compound & symmetry & method & ΔH$_f$ [eV atom⁻¹] \\
\hline
titanium tantalum boride TiTa$_2$B$_6$ & P6/mmm, #191 & GGA-PBE & -0.8 \\
Co$_4$O(PO$_4$)$_2$Cl & Cc, #9 & r2SCAN+U & -1.8 \\
lead europium telluride PbEuTe$_2$ & P4/mmm, #123 & r2SCAN+rVV10 & -1.2 \\
Sr2MgMoO6 & I4/m & HSE06 & -2.7 \\
barium aluminum silicide BaAl$_2$Si$_2$ & I4/mmm, #139 & GGA-PBE & -0.3 \\
NaSnN & P63mc & r²SCAN & -0.2 \\
LaCuGa$_3$ intermetallic & I4mm, #107 & r²SCAN & -0.6 \\
Mn4InAl3 & Pmmm & r²SCAN & -0.2 \\